Task: estimate the derived from HSE06, and from the study of self-trapping (r2SCAN, with the carrier's self-interaction removed), with any spin-orbit correction result for LuTa$_{3}$O$_{9}$ [Pmc2$_{1}$].
Answer: calculated band gap (including any spin-orbit correction) minus the self-trapped hole level depth 2.86 eV

Q: What does derived from HSE06, and from the study of self-trapping (r2SCAN, with the carrier's self-interaction removed), with any spin-orbit correction give for yttrium sulfide (Y$_{2}$S$_{3}$) [R-3c]?
A: The calculated band gap (including any spin-orbit correction) minus the self-trapped hole level depth is 2.94 eV.

Task: estimate the derived from HSE06, and from the study of self-trapping (r2SCAN+rVV10, with the carrier's self-interaction removed), with any spin-orbit correction result for Mg2S2Cl3 [P-1].
Answer: calculated band gap (including any spin-orbit correction) minus the self-trapped hole level depth 1.65 eV

Task: estimate the derived from HSE06, and from the study of self-trapping (r2SCAN, with the carrier's self-interaction removed), with any spin-orbit correction result for CdZn(NH$_{2}$)F$_{3}$ [P2$_{1}$].
Answer: calculated band gap (including any spin-orbit correction) minus the self-trapped hole level depth 2.15 eV

Task: estimate the derived from HSE06, and from the study of self-trapping (r2SCAN+rVV10, with the carrier's self-interaction removed), with any spin-orbit correction result for Rb$_{7}$Ga(BF$_{4}$)Br$_{7}$ [R3m].
Answer: calculated band gap (including any spin-orbit correction) minus the self-trapped hole level depth 1.76 eV

Q: What does derived from HSE06, and from the study of self-trapping (r2SCAN, with the carrier's self-interaction removed), with any spin-orbit correction give for Cs$_{3}$LiGe$_{4}$O$_{10}$ [P-42$_{1}$m]?
A: The calculated band gap (including any spin-orbit correction) minus the self-trapped hole level depth is 2.48 eV.

Task: estimate the derived from HSE06, and from the study of self-trapping (r2SCAN+rVV10, with the carrier's self-interaction removed), with any spin-orbit correction result for Sm$_{4}$(HO$_{2}$)(SeO$_{4}$)$_{4}$(OH)$_{3}$ [P1] (remark: 4f levels left out).
Answer: calculated band gap (including any spin-orbit correction) minus the self-trapped hole level depth 1.54 eV

Q: What does derived from HSE06, and from the study of self-trapping (r2SCAN+rVV10, with the carrier's self-interaction removed), with any spin-orbit correction give for (NH$_{4}$)$_{3}$CuAl$_{4}$(NH$_{3}$)F$_{16}$ [P1]?
A: The calculated band gap (including any spin-orbit correction) minus the self-trapped hole level depth is 1.23 eV.

Q: What does derived from HSE06, and from the study of self-trapping (r2SCAN, with the carrier's self-interaction removed), with any spin-orbit correction give for Rb6K2Na3InAl4F24 [R-3m]?
A: The calculated band gap (including any spin-orbit correction) minus the self-trapped hole level depth is 1.68 eV.

Q: What does derived from HSE06, and from the study of self-trapping (r2SCAN, with the carrier's self-interaction removed), with any spin-orbit correction give for Ba$_{8}$Ti$_{4}$O$_{15}$(O$_{2}$) [P1]?
A: The calculated band gap (including any spin-orbit correction) minus the self-trapped hole level depth is 3.30 eV.

Q: What does derived from HSE06, and from the study of self-trapping (r2SCAN, with the carrier's self-interaction removed), with any spin-orbit correction give for Mg9S8Cl14 [P-1]?
A: The calculated band gap (including any spin-orbit correction) minus the self-trapped hole level depth is 1.36 eV.

Task: estimate the derived from HSE06, and from the study of self-trapping (r2SCAN, with the carrier's self-interaction removed), with any spin-orbit correction result for Na12V4O15(O2) [P1].
Answer: calculated band gap (including any spin-orbit correction) minus the self-trapped hole level depth 2.17 eV

Task: estimate the derived from HSE06, and from the study of self-trapping (r2SCAN, with the carrier's self-interaction removed), with any spin-orbit correction result for LaTa$_{3}$O$_{9}$ [P2$_{1}$/m].
Answer: calculated band gap (including any spin-orbit correction) minus the self-trapped hole level depth 2.24 eV

Q: What does derived from HSE06, and from the study of self-trapping (r2SCAN, with the carrier's self-interaction removed), with any spin-orbit correction give for (NH$_{4}$)$_{4}$KMgZn$_{6}$In$_{2}$F$_{21}$ [C2]?
A: The calculated band gap (including any spin-orbit correction) minus the self-trapped hole level depth is 1.63 eV.

Task: estimate the derived from HSE06, and from the study of self-trapping (r2SCAN, with the carrier's self-interaction removed), with any spin-orbit correction result for Na$_{3}$AgAl$_{4}$O$_{8}$ [P-4].
Answer: calculated band gap (including any spin-orbit correction) minus the self-trapped hole level depth 1.83 eV

Task: estimate the derived from HSE06, and from the study of self-trapping (r2SCAN+rVV10, with the carrier's self-interaction removed), with any spin-orbit correction result for Na7Mg8CdOF23 [Pm].
Answer: calculated band gap (including any spin-orbit correction) minus the self-trapped hole level depth 2.00 eV

Q: What does derived from HSE06, and from the study of self-trapping (r2SCAN+rVV10, with the carrier's self-interaction removed), with any spin-orbit correction give for KNa(HNO$_{3}$)$_{4}$(NO$_{3}$)$_{2}$ [P1]?
A: The calculated band gap (including any spin-orbit correction) minus the self-trapped hole level depth is 2.03 eV.

Q: What does derived from HSE06, and from the study of self-trapping (r2SCAN, with the carrier's self-interaction removed), with any spin-orbit correction give for Na$_{8}$Al$_{6}$HSi$_{6}$O$_{26}$Br [P1]?
A: The calculated band gap (including any spin-orbit correction) minus the self-trapped hole level depth is 1.16 eV.

Task: estimate the derived from HSE06, and from the study of self-trapping (r2SCAN, with the carrier's self-interaction removed), with any spin-orbit correction result for MgZn$_{2}$Mo$_{2}$O$_{9}$ [P2$_{1}$/m].
Answer: calculated band gap (including any spin-orbit correction) minus the self-trapped hole level depth 3.77 eV

Task: estimate the derived from HSE06, and from the study of self-trapping (r2SCAN+rVV10, with the carrier's self-interaction removed), with any spin-orbit correction result for K$_{5}$LiIn$_{2}$NHS$_{5}$ [Cc].
Answer: calculated band gap (including any spin-orbit correction) minus the self-trapped hole level depth 1.57 eV

Task: estimate the derived from HSE06, and from the study of self-trapping (r2SCAN, with the carrier's self-interaction removed), with any spin-orbit correction result for RbNaGe$_{2}$O$_{5}$ [Pna2$_{1}$].
Answer: calculated band gap (including any spin-orbit correction) minus the self-trapped hole level depth 2.57 eV

Task: estimate the derived from HSE06, and from the study of self-trapping (r2SCAN+rVV10, with the carrier's self-interaction removed), with any spin-orbit correction result for cesium oxalate (Cs$_{2}$C$_{2}$O$_{4}$) [Pbam].
Answer: calculated band gap (including any spin-orbit correction) minus the self-trapped hole level depth 1.84 eV

Q: What does derived from HSE06, and from the study of self-trapping (r2SCAN, with the carrier's self-interaction removed), with any spin-orbit correction give for Bi$_{8}$Ge$_{6}$O$_{23}$(O$_{2}$) [P1]?
A: The calculated band gap (including any spin-orbit correction) minus the self-trapped hole level depth is 1.44 eV.

Q: What does derived from HSE06, and from the study of self-trapping (r2SCAN, with the carrier's self-interaction removed), with any spin-orbit correction give for K$_{6}$Si$_{2}$H$_{5}$S$_{4}$Cl [I4]?
A: The calculated band gap (including any spin-orbit correction) minus the self-trapped hole level depth is 3.00 eV.